Calculated properties

Compound & Symmetry & System & Theory & Remark & Result \\
\hline
Li3CeSb2 & P-3m1 & at 600 K & DFT-r2SCAN & - & lattice thermal conductivity within one 100 nm grain (a) 1.8 W/(m K); lattice thermal conductivity within one 100 nm grain (b) 1.8 W/(m K); lattice thermal conductivity within one 100 nm grain (c) 1.4 W/(m K) \\
C4H14Cl2NO8Sm & P2_1, #4 & - & r²SCAN and r²SCAN+rVV10 & - & refractive indices for light polarised (along b) 1.571; refractive indices for light polarised (at θ = 76° from z and φ = 0° from x) 1.594; refractive indices for light polarised (at θ = 14° from z and φ = 180° from x) 1.623 \\
B2Se7Tl2 & C2/c, #15 & at T = 300 K & r²SCAN+rVV10 & - & lattice thermal conductivity within one 100 nm grain (a) 0.54 W/(m K); lattice thermal conductivity within one 100 nm grain (b) 0.24 W/(m K); lattice thermal conductivity within one 100 nm grain (c) 0.41 W/(m K) \\
GeHf3O8 & P-43m, #215 & - & DFT-r2SCAN & signs depend on the cell's orientation & Pockels coefficient (r41) 1.51 pm/V \\
IrO6PtSr & P312, #149 & - & DFT-r2SCAN & - & rms displacement along one axis at 298 K (Sr) 0.089 Å; rms displacement along one axis at 298 K (Pt) 0.069 Å; rms displacement along one axis at 298 K (Ir) 0.070 Å; rms displacement along one axis at 298 K (O) 0.094 Å \\
scheelite-type BaMoO4 & I41/a & electrons & HSE06 with spin–orbit coupling & - & Seebeck coefficient at 300 K (doping 1e+18 per cm³) -693 μV/K; Seebeck coefficient at 300 K (doping 1e+19 per cm³) -495 μV/K; Seebeck coefficient at 300 K (doping 1e+20 per cm³) -302 μV/K; Seebeck coefficient at 300 K (doping 1e+21 per cm³) -138 μV/K \\
AsHgSb & R3m, #160 & - & r²SCAN+rVV10 & - & highest mode slope -12.9 cm-1/GPa; highest mode Gruneisen parameter -0.75; least Gruneisen parameter of modes from 50 cm-1 -0.75; bulk modulus 14 GPa \\
wakefieldite-(Nd) (NdO4V) & - & - & DFT-r2SCAN & - & mean phonon frequency (Nd) 142 cm-1; mean phonon frequency (V) 430 cm-1; mean phonon frequency (O) 425 cm-1 \\
Ba4LaTiNb3O15 & P3m1 & - & DFT-r2SCAN & - & mean electronic permittivity 4.91 \\
stannite-type Cu2GeTe4Zn & - & - & r²SCAN+rVV10 & - & highest mode slope 5.0 cm-1/GPa; highest mode Gruneisen parameter 1.25; least Gruneisen parameter of modes from 50 cm-1 -1.8; bulk modulus 57 GPa \\
Mg2P4SiSn & I-4, #82 & n-type carriers & HSE06 with spin–orbit coupling & - & Seebeck coefficient at 600 K (doping 1e+18 per cm³) -563 μV/K; Seebeck coefficient at 600 K (doping 1e+19 per cm³) -369 μV/K; Seebeck coefficient at 600 K (doping 1e+20 per cm³) -199 μV/K; Seebeck coefficient at 600 K (doping 1e+21 per cm³) -82 μV/K \\
ordered Ba0.75Ca0.25Se & Cmmm, #65 & n-type carriers & HSE06 with spin–orbit coupling & - & Seebeck coefficient at 900 K (doping 1e+18 per cm³) -636 μV/K; Seebeck coefficient at 900 K (doping 1e+19 per cm³) -438 μV/K; Seebeck coefficient at 900 K (doping 1e+20 per cm³) -246 μV/K; Seebeck coefficient at 900 K (doping 1e+21 per cm³) -89 μV/K \\